Calculated properties

Crystal  expt.  Functional  Remark  Result
film of CuCrO2 (1-102) on PrOCl (001)  -  r2SCAN+rVV10 with HSE06 band edges  4f levels left out  valence-band edge of CuCrO2 above that of PrOCl 2.39 eV; conduction-band edge of CuCrO2 above that of PrOCl -0.24 eV
film of MgO (100) on Sr3BiN (110)  -  r2SCAN+rVV10 with HSE06 band edges  -  valence-band edge of MgO above that of Sr3BiN -4.50 eV; conduction-band edge of MgO above that of Sr3BiN 1.47 eV
film of InGaSb2 (001) [zincblende (100)] on cubic CdSe (100), lattice match 3  -  r2SCAN+rVV10 with dielectric-dependent hybrid r2SCAN band edges  not checked against measurements  valence-band edge of InGaSb2 above that of CdSe 1.49 eV; conduction-band edge of InGaSb2 above that of CdSe -0.21 eV
Fm-3m NiO(100) on P-421m BaTe3(001)  -  r2SCAN+rVV10 with HSE06 band edges  -  valence-band edge of NiO above that of BaTe3 -0.20 eV; conduction-band edge of NiO above that of BaTe3 3.05 eV
F-43m AlP(110) on I-42d ZnGeP2(110)  -  r2SCAN+rVV10 with HSE06 band edges  not checked against measurements  valence-band edge of AlP above that of ZnGeP2 -0.69 eV; conduction-band edge of AlP above that of ZnGeP2 -0.30 eV
F-43m AlAs(100) on F-43m CuBr(100), fit 2  -  r2SCAN+rVV10 with dielectric-dependent hybrid r2SCAN band edges  not checked against measurements  valence-band edge of AlAs above that of CuBr -0.15 eV; conduction-band edge of AlAs above that of CuBr -0.59 eV
film of LaGaO3 (100) on SrTiO3 (110)  -  r2SCAN+rVV10 with HSE06 band edges  this method missed its lab check  valence-band edge of LaGaO3 above that of SrTiO3 -0.29 eV; conduction-band edge of LaGaO3 above that of SrTiO3 1.88 eV
film of cubic LaAlO3 (110) on SrTiO3 (110)  the interface of SrTiO3 with LaAlO3: valence band offset = 0.35 eV (SrTiO3's edge is the higher, LaAlO3 film grown by molecular beam epitaxy on SrTiO3, core-level photoemission)  r2SCAN+rVV10 with HSE06 band edges  -  valence-band edge of LaAlO3 above that of SrTiO3 -0.13 eV; conduction-band edge of LaAlO3 above that of SrTiO3 1.40 eV
film of SrTiO3 (110) on cubic ZnS (110)  -  r2SCAN+rVV10 with HSE06 band edges  -  valence-band edge of SrTiO3 above that of ZnS -1.91 eV; conduction-band edge of SrTiO3 above that of ZnS -1.97 eV
film of Sb2Se3 (100) on K2PdCl6 (110)  -  r2SCAN+rVV10 with HSE06 band edges  -  valence-band edge of Sb2Se3 above that of K2PdCl6 1.46 eV; conduction-band edge of Sb2Se3 above that of K2PdCl6 0.66 eV
film of ZnSe (110) on ilmenite-type CaSnO3 (10-14)  -  r2SCAN+rVV10 with HSE06 band edges  -  valence-band edge of ZnSe above that of CaSnO3 2.19 eV; conduction-band edge of ZnSe above that of CaSnO3 -0.27 eV
film of cubic CuI (110) on CdSnP2 (110)  -  HSE06  not checked against measurements  valence-band edge of CuI above that of CdSnP2 0.23 eV; conduction-band edge of CuI above that of CdSnP2 1.57 eV
film of orthorhombic perovskite BaTiO3 (010) on La2Si2O7 (011)  -  r2SCAN+rVV10 with HSE06 band edges  -  valence-band edge of BaTiO3 above that of La2Si2O7 -0.34 eV; conduction-band edge of BaTiO3 above that of La2Si2O7 -3.78 eV
film of HgCdTe2 (001) [zincblende (100)] on CaSc2O4 (001)  -  r2SCAN+rVV10 with HSE06 band edges  -  valence-band edge of HgCdTe2 above that of CaSc2O4 2.02 eV; conduction-band edge of HgCdTe2 above that of CaSc2O4 -2.75 eV
film of Bi12SiO20 (100) on Sr4As2O (001)  -  r2SCAN+rVV10 with HSE06 band edges  -  valence-band edge of Bi12SiO20 above that of Sr4As2O -2.73 eV
film of Cu2ZnGeTe4 (001) on LaCuOSe (100)  -  r2SCAN+rVV10 with HSE06 band edges  -  valence-band edge of Cu2ZnGeTe4 above that of LaCuOSe 0.45 eV; conduction-band edge of Cu2ZnGeTe4 above that of LaCuOSe -1.78 eV